Calculated properties

Formula  Functional  Remark  Result
NdMg$_{2}$(110) (Fd$\bar{3}$m) grown on Dy$_{2}$O$_{3}$(110) (Ia$\bar{3}$)  r2SCAN+rVV10  this method failed a lab check: work of separation  separation work 1.43 J m⁻²
Bi(0001) deposited on LiNbO$_{3}$(11$\bar{2}$0)  r2SCAN+rVV10  this method failed a lab check: a work of adhesion's change between two substrates  ideal work of separation (W$_{sep}$) 0.33 J m⁻²; W$_{ad}$ (capped at 2γ_metal) 0.33 J m⁻²; contact angle (CA) 87 degrees
MgB$_{2}$(10$\bar{1}$1) (P6/mmm) grown on SrBi$_{2}$O$_{4}$(100) (C2/m)  r2SCAN+rVV10  this method failed a lab check: work of separation  separation work 1.34 J m⁻²
CuAlO$_{2}$(01$\bar{1}$2) (R$\bar{3}$m) grown on CaMg$_{2}$Bi$_{2}$(0001) (P$\bar{3}$m1)  r2SCAN+rVV10  -  separation work 0.77 J m⁻²; shortest nearest-neighbour distance across the interface 2.05 Å; interface dipole barrier -0.14 eV
BP(110) (F$\bar{4}$3m) grown on SnS(100) (Pnma)  r2SCAN+rVV10  -  separation work 1.02 J m⁻²; shortest nearest-neighbour distance across the interface 1.92 Å; interface dipole barrier 1.27 eV
YGa$_{2}$(11$\bar{2}$0) (P6/mmm) grown on CsCl(110) (Pm$\bar{3}$m)  r2SCAN+rVV10  this method failed a lab check: work of separation  separation work 0.46 J m⁻²
RhSi(100) (P2$_{1}$3) grown on Sr$_{3}$SiO(010) (Pnma)  r2SCAN+rVV10  this method failed a lab check: work of separation  separation work 1.51 J m⁻²
PrMg$_{2}$(100) (Fd$\bar{3}$m) grown on ZnSe(100) (F$\bar{4}$3m)  r2SCAN+rVV10  this method failed a lab check: work of separation  separation work 1.60 J m⁻²